Calculations on a neutral O$_\text{i}$ center in CaF$_{12}$Sb$_{2}$ (space group No. 5) (periodic cell with 45 atoms) with rVV10 yield a maximum displacement of a host atom from its unrelaxed position of 1.120 Å.